DFT-r2SCAN gives ordered Sc$_{0.5}$Al$_{0.5}$N in Pmc2$_1$ (remark: signs depend on the cell's orientation) an ionic contribution to the Pockels coefficient r$_{23}$ of -1.25 pm/V, an ionic contribution to the Pockels coefficient r$_{13}$ of -1.12 pm/V, an ionic contribution to the Pockels coefficient r$_{51}$ of -0.13 pm/V, an ionic contribution to the Pockels coefficient r$_{42}$ of -0.07 pm/V and an ionic contribution to the Pockels coefficient r$_{33}$ of -0.76 pm/V.
r²SCAN and r²SCAN+rVV10 gives defect chalcopyrite HgAl$_2$Te$_4$ (remark: signs depend on the cell's orientation) an ionic contribution to the Pockels coefficient r$_{41}$ of -2.02 pm/V, an ionic contribution to the Pockels coefficient r$_{63}$ of -1.22 pm/V, an ionic contribution to the Pockels coefficient r$_{51}$ of -0.01 pm/V and an ionic contribution to the Pockels coefficient r$_{13}$ of -0.20 pm/V.
r²SCAN and r²SCAN+rVV10 predicts that InAlSeS$_2$ in Cmc2$_1$ (remark: signs depend on the cell's orientation) has an ionic contribution to the Pockels coefficient r$_{23}$ of -1.89 pm/V, an ionic contribution to the Pockels coefficient r$_{33}$ of -0.37 pm/V, an ionic contribution to the Pockels coefficient r$_{13}$ of -0.32 pm/V, an ionic contribution to the Pockels coefficient r$_{42}$ of 0.04 pm/V and an ionic contribution to the Pockels coefficient r$_{51}$ of 0.92 pm/V.
DFT-r2SCAN predicts that Sr$_3$Mo$_2$N$_6$ in Imm2 (remark: signs depend on the cell's orientation) has an ionic contribution to the Pockels coefficient r$_{51}$ of 4.69 pm/V, an ionic contribution to the Pockels coefficient r$_{13}$ of 1.56 pm/V, an ionic contribution to the Pockels coefficient r$_{33}$ of 1.15 pm/V, an ionic contribution to the Pockels coefficient r$_{23}$ of 0.27 pm/V and an ionic contribution to the Pockels coefficient r$_{42}$ of 0.27 pm/V.
r²SCAN and r²SCAN+rVV10 predicts that gamma-zirconium phosphate (Zr(H$_2$PO$_4$)(PO$_4$)·2H$_2$O) (remark: signs depend on the cell's orientation) has an ionic contribution to the Pockels coefficient r$_{43}$ of 1.03 pm/V, an ionic contribution to the Pockels coefficient r$_{22}$ of -0.75 pm/V, an ionic contribution to the Pockels coefficient r$_{52}$ of -0.51 pm/V, an ionic contribution to the Pockels coefficient r$_{32}$ of 0.36 pm/V, an ionic contribution to the Pockels coefficient r$_{12}$ of 0.22 pm/V and an ionic contribution to the Pockels coefficient r$_{61}$ of 0.16 pm/V.
DFT-r2SCAN predicts that In$_4$P$_6$N$_{12}$S in Cm (remark: signs depend on the cell's orientation) has an ionic contribution to the Pockels coefficient r$_{11}$ of -6.17 pm/V, an ionic contribution to the Pockels coefficient r$_{21}$ of -4.61 pm/V, an ionic contribution to the Pockels coefficient r$_{31}$ of -2.86 pm/V, an ionic contribution to the Pockels coefficient r$_{51}$ of -1.86 pm/V, an ionic contribution to the Pockels coefficient r$_{13}$ of -1.15 pm/V and an ionic contribution to the Pockels coefficient r$_{62}$ of -1.57 pm/V.
r²SCAN and r²SCAN+rVV10 gives Ca$_2$MgSb$_2$ in Cmc2$_1$ (remark: signs depend on the cell's orientation) an ionic contribution to the Pockels coefficient r$_{23}$ of 1.70 pm/V, an ionic contribution to the Pockels coefficient r$_{33}$ of 1.54 pm/V, an ionic contribution to the Pockels coefficient r$_{51}$ of -0.29 pm/V, an ionic contribution to the Pockels coefficient r$_{42}$ of 0.29 pm/V and an ionic contribution to the Pockels coefficient r$_{13}$ of 1.47 pm/V.
DFT-r2SCAN gives Zn$_2$VIO$_7$ in Pc (remark: signs depend on the cell's orientation) an ionic contribution to the Pockels coefficient r$_{51}$ of -3.83 pm/V, an ionic contribution to the Pockels coefficient r$_{42}$ of -2.17 pm/V, an ionic contribution to the Pockels coefficient r$_{23}$ of -2.21 pm/V, an ionic contribution to the Pockels coefficient r$_{33}$ of -2.07 pm/V, an ionic contribution to the Pockels coefficient r$_{31}$ of -1.72 pm/V and an ionic contribution to the Pockels coefficient r$_{21}$ of 1.49 pm/V.
r²SCAN and r²SCAN+rVV10 gives BaSrSeS in R3m (remark: signs depend on the cell's orientation) an ionic contribution to the Pockels coefficient r$_{51}$ of 0.11 pm/V, an ionic contribution to the Pockels coefficient r$_{13}$ of 0.05 pm/V, an ionic contribution to the Pockels coefficient r$_{22}$ of 0.02 pm/V and an ionic contribution to the Pockels coefficient r$_{33}$ of 0.17 pm/V.
r²SCAN and r²SCAN+rVV10 predicts that CdAlSbTe in R3m (remark: signs depend on the cell's orientation) has an ionic contribution to the Pockels coefficient r$_{33}$ of 0.36 pm/V, an ionic contribution to the Pockels coefficient r$_{22}$ of -0.14 pm/V, an ionic contribution to the Pockels coefficient r$_{51}$ of 0.17 pm/V and an ionic contribution to the Pockels coefficient r$_{13}$ of -0.15 pm/V.
DFT-r2SCAN gives La3Y13O24 in P1 (remark: signs depend on the cell's orientation) an ionic contribution to the Pockels coefficient r$_{32}$ of 0.21 pm/V, an ionic contribution to the Pockels coefficient r$_{13}$ of -0.20 pm/V, an ionic contribution to the Pockels coefficient r$_{21}$ of 0.11 pm/V, an ionic contribution to the Pockels coefficient r$_{62}$ of 0.10 pm/V, an ionic contribution to the Pockels coefficient r$_{31}$ of 0.14 pm/V and an ionic contribution to the Pockels coefficient r$_{11}$ of -0.06 pm/V.
r²SCAN and r²SCAN+rVV10 predicts that Ga$_2$SiTe in I-42d (remark: signs depend on the cell's orientation) has an ionic contribution to the Pockels coefficient r$_{41}$ of -0.25 pm/V and an ionic contribution to the Pockels coefficient r$_{63}$ of -0.18 pm/V.
r²SCAN and r²SCAN+rVV10 gives WMoSe3S in P-6m2 (remark: signs depend on the cell's orientation) an ionic contribution to the Pockels coefficient r$_{22}$ of -0.03 pm/V.
r²SCAN and r²SCAN+rVV10 predicts that monoclinic K2SmP2S7 in C2 (remark: signs depend on the cell's orientation) has an ionic contribution to the Pockels coefficient r$_{22}$ of -0.39 pm/V, an ionic contribution to the Pockels coefficient r$_{61}$ of 0.05 pm/V, an ionic contribution to the Pockels coefficient r$_{41}$ of 0.52 pm/V, an ionic contribution to the Pockels coefficient r$_{12}$ of -0.37 pm/V, an ionic contribution to the Pockels coefficient r$_{52}$ of 0.20 pm/V and an ionic contribution to the Pockels coefficient r$_{32}$ of 0.01 pm/V.
DFT-r2SCAN predicts that Ca$_3$ZnO$_4$ in Pmn2$_1$ (remark: signs depend on the cell's orientation) has an ionic contribution to the Pockels coefficient r$_{33}$ of -2.17 pm/V, an ionic contribution to the Pockels coefficient r$_{13}$ of -0.30 pm/V, an ionic contribution to the Pockels coefficient r$_{23}$ of -0.24 pm/V, an ionic contribution to the Pockels coefficient r$_{42}$ of -0.04 pm/V and an ionic contribution to the Pockels coefficient r$_{51}$ of -0.03 pm/V.
DFT-r2SCAN gives stannite-type CuZn$_2$GaSe$_4$ (remark: signs depend on the cell's orientation) an ionic contribution to the Pockels coefficient r$_{63}$ of -0.47 pm/V and an ionic contribution to the Pockels coefficient r$_{41}$ of -0.33 pm/V.
DFT-r2SCAN predicts that BaAu$_2$F$_8$ in I-4 (remark: signs depend on the cell's orientation) has an ionic contribution to the Pockels coefficient r$_{51}$ of 0.60 pm/V, an ionic contribution to the Pockels coefficient r$_{63}$ of 0.75 pm/V, an ionic contribution to the Pockels coefficient r$_{13}$ of 0.44 pm/V and an ionic contribution to the Pockels coefficient r$_{41}$ of 0.07 pm/V.
DFT-r2SCAN predicts that Mg2GaSbO6 in R3 (remark: signs depend on the cell's orientation) has an ionic contribution to the Pockels coefficient r$_{13}$ of -1.46 pm/V, an ionic contribution to the Pockels coefficient r$_{33}$ of -0.47 pm/V, an ionic contribution to the Pockels coefficient r$_{51}$ of 0.20 pm/V, an ionic contribution to the Pockels coefficient r$_{11}$ of -0.14 pm/V, an ionic contribution to the Pockels coefficient r$_{22}$ of 0.10 pm/V and an ionic contribution to the Pockels coefficient r$_{41}$ of 0.13 pm/V.
DFT-r2SCAN predicts that SbB3O6 in C2 (remark: signs depend on the cell's orientation) has an ionic contribution to the Pockels coefficient r$_{61}$ of -4.01 pm/V, an ionic contribution to the Pockels coefficient r$_{43}$ of -2.77 pm/V, an ionic contribution to the Pockels coefficient r$_{63}$ of 2.40 pm/V, an ionic contribution to the Pockels coefficient r$_{41}$ of 1.89 pm/V, an ionic contribution to the Pockels coefficient r$_{12}$ of -1.89 pm/V and an ionic contribution to the Pockels coefficient r$_{22}$ of -2.06 pm/V.
DFT-r2SCAN gives thallous phosphate in P6$_3$ (remark: signs depend on the cell's orientation) an ionic contribution to the Pockels coefficient r$_{33}$ of 6.21 pm/V, an ionic contribution to the Pockels coefficient r$_{51}$ of -0.61 pm/V, an ionic contribution to the Pockels coefficient r$_{13}$ of 0.19 pm/V and an ionic contribution to the Pockels coefficient r$_{41}$ of -0.23 pm/V.
r²SCAN and r²SCAN+rVV10 predicts that chalcopyrite ZnSiSb$_2$ (remark: signs depend on the cell's orientation) has an ionic contribution to the Pockels coefficient r$_{63}$ of 0.41 pm/V and an ionic contribution to the Pockels coefficient r$_{41}$ of 0.60 pm/V.
DFT-r2SCAN gives HgP$_2$ in Pna2$_1$ (remark: signs depend on the cell's orientation) an ionic contribution to the Pockels coefficient r$_{23}$ of -1.58 pm/V, an ionic contribution to the Pockels coefficient r$_{51}$ of -0.21 pm/V, an ionic contribution to the Pockels coefficient r$_{13}$ of -0.18 pm/V, an ionic contribution to the Pockels coefficient r$_{33}$ of -0.24 pm/V and an ionic contribution to the Pockels coefficient r$_{42}$ of -0.60 pm/V.
r²SCAN and r²SCAN+rVV10 gives HgBeTe2 in P-4m2 (remark: signs depend on the cell's orientation) an ionic contribution to the Pockels coefficient r$_{51}$ of 6.84 pm/V and an ionic contribution to the Pockels coefficient r$_{13}$ of -0.06 pm/V.
DFT-r2SCAN predicts that half-Heusler niobium iron antimonide (remark: signs depend on the cell's orientation) has an ionic contribution to the Pockels coefficient r$_{41}$ of -1.06 pm/V.
r²SCAN and r²SCAN+rVV10 gives MgHg$_2$S$_3$ in Imm2 (remark: signs depend on the cell's orientation) an ionic contribution to the Pockels coefficient r$_{51}$ of 7.57 pm/V, an ionic contribution to the Pockels coefficient r$_{13}$ of 5.73 pm/V, an ionic contribution to the Pockels coefficient r$_{42}$ of -4.52 pm/V, an ionic contribution to the Pockels coefficient r$_{23}$ of -3.61 pm/V and an ionic contribution to the Pockels coefficient r$_{33}$ of 0.13 pm/V.
DFT-r2SCAN gives Ag$_4$HgGe$_2$S$_7$ in Cc (remark: signs depend on the cell's orientation) an ionic contribution to the Pockels coefficient r$_{33}$ of 9.15 pm/V, an ionic contribution to the Pockels coefficient r$_{21}$ of 1.94 pm/V, an ionic contribution to the Pockels coefficient r$_{62}$ of 1.48 pm/V, an ionic contribution to the Pockels coefficient r$_{51}$ of -1.22 pm/V, an ionic contribution to the Pockels coefficient r$_{13}$ of -0.72 pm/V and an ionic contribution to the Pockels coefficient r$_{23}$ of 1.70 pm/V.
r²SCAN and r²SCAN+rVV10 predicts that cinnabar (HgS) in P3221 (remark: signs depend on the cell's orientation) has an ionic contribution to the Pockels coefficient r$_{11}$ of 2.95 pm/V and an ionic contribution to the Pockels coefficient r$_{41}$ of -1.21 pm/V.
DFT-r2SCAN gives Na$_3$LiP$_2$O$_7$ in C222$_1$ (remark: signs depend on the cell's orientation) an ionic contribution to the Pockels coefficient r$_{52}$ of -0.27 pm/V, an ionic contribution to the Pockels coefficient r$_{41}$ of -0.16 pm/V and an ionic contribution to the Pockels coefficient r$_{63}$ of -0.03 pm/V.
r²SCAN and r²SCAN+rVV10 predicts that In$_3$AsS$_3$ in Cm (remark: signs depend on the cell's orientation) has an ionic contribution to the Pockels coefficient r$_{42}$ of 4.34 pm/V, an ionic contribution to the Pockels coefficient r$_{11}$ of -0.09 pm/V, an ionic contribution to the Pockels coefficient r$_{23}$ of 0.52 pm/V, an ionic contribution to the Pockels coefficient r$_{62}$ of -1.26 pm/V, an ionic contribution to the Pockels coefficient r$_{53}$ of 0.21 pm/V and an ionic contribution to the Pockels coefficient r$_{51}$ of -0.22 pm/V.
r²SCAN and r²SCAN+rVV10 predicts that selenium disulfide in C2 (remark: signs depend on the cell's orientation) has an ionic contribution to the Pockels coefficient r$_{63}$ of -0.74 pm/V, an ionic contribution to the Pockels coefficient r$_{43}$ of -1.55 pm/V, an ionic contribution to the Pockels coefficient r$_{52}$ of -0.16 pm/V, an ionic contribution to the Pockels coefficient r$_{12}$ of -0.56 pm/V, an ionic contribution to the Pockels coefficient r$_{41}$ of -0.08 pm/V and an ionic contribution to the Pockels coefficient r$_{32}$ of 0.12 pm/V.
DFT-r2SCAN gives Sr6Sc2Al4O15 in C2 (remark: signs depend on the cell's orientation) an ionic contribution to the Pockels coefficient r$_{22}$ of 1.67 pm/V, an ionic contribution to the Pockels coefficient r$_{12}$ of 0.50 pm/V, an ionic contribution to the Pockels coefficient r$_{41}$ of 0.44 pm/V, an ionic contribution to the Pockels coefficient r$_{61}$ of -0.52 pm/V, an ionic contribution to the Pockels coefficient r$_{52}$ of 0.21 pm/V and an ionic contribution to the Pockels coefficient r$_{63}$ of -0.22 pm/V.
DFT-r2SCAN gives Al$_2$GeS in I-42d (remark: signs depend on the cell's orientation) an ionic contribution to the Pockels coefficient r$_{63}$ of 0.15 pm/V and an ionic contribution to the Pockels coefficient r$_{41}$ of -0.10 pm/V.